Computed values

With DFT (LDA), we obtain for a sheet of CdSn$_{3}$O$_{4}$ (+1% uniaxial strain in its plane, at right angles to a shortest lattice vector) a computed VBM–CBM gap of 1.95 eV.
Calculations on W$_{3}$Mo$_{5}$N$_{8}$ (#156) with LDA (VWN) yield a computed VBM–CBM gap of 0.00 eV.
With r2SCAN0, we obtain for aktashite (Cu$_{6}$Hg$_{3}$As$_{4}$S$_{12}$) (+3% uniaxial strain along [0001], other dimensions held) a computed VBM–CBM gap of 2.03 eV.
With DFT-HSE06, we obtain for Hg$_{5}$ZnP$_{2}$BiAs (#38) a computed VBM–CBM gap of 0.00 eV.
With PBEsol0, we obtain for Na$_{4}$GeO$_{3}$ (#9) (on the lattice of Na4SnO3) a computed VBM–CBM gap of 3.31 eV.
Calculations on cubic SrSnO$_{3}$ (#221) (at 7.5 GPa) with DFT-PBEsol yield a computed VBM–CBM gap of 1.41 eV. Experimentally, SrSnO3 (perovskite, Pnma) at ambient pressure has an optical gap of 4.06 eV.
Calculations on CdMgGa4O8 (F-43m) with HSE06@PBE yield a computed VBM–CBM gap of 3.88 eV.
Calculations on AlB$_{7}$N$_{8}$ (#187) (at 3 GPa) with GLLB-SC yield a computed VBM–CBM gap of 4.62 eV.
With RPBE, we obtain for CaHfCd$_{6}$ (#123) (+0.8% uniaxial strain along [100]) a computed VBM–CBM gap of 0.00 eV.
With GW (G₀W₀@PBE), we obtain for WS$_{2}$ (#194) (-1.5% uniaxial strain along [1-100]) a computed VBM–CBM gap of 1.36 eV. In the lab, unstrained WS2 (P63/mmc) shows a band gap of 1.4 eV (indirect, bulk).
Calculations on PbSrHf$_{2}$O$_{6}$ (#25) with DFT-HSE06 yield a computed VBM–CBM gap of 4.63 eV.
Calculations on Ag$_{3}$Au$_{3}$Sb$_{2}$ (#160) (at 16 GPa) with r2SCAN+D4 yield a computed VBM–CBM gap of 0.00 eV.
Calculations on rock-salt CsF (Fm-3m) (+1.5% biaxial strain in the (001) plane) with GW (G₀W₀@PBEsol) yield a computed VBM–CBM gap of 8.23 eV. In the lab, unstrained CsF (rocksalt, Fm-3m) shows a band gap of 9.9 eV.
With DFT-HSE06, we obtain for Cu$_{3}$SbS$_{4}$ (#217) a computed VBM–CBM gap of 1.38 eV. As measured, Cu3SbS4 (famatinite, I-42m) has a band gap of 0.74 eV (298 K).
Calculations on a sheet of Bi$_{2}$Se$_{2}$Te with HSE06@PBE yield a computed VBM–CBM gap of 1.34 eV.
With DFT-PBEsol, we obtain for HfTi3Si2Ge2 (Pm) (-3.6% uniaxial strain along [100]) a computed VBM–CBM gap of 0.00 eV.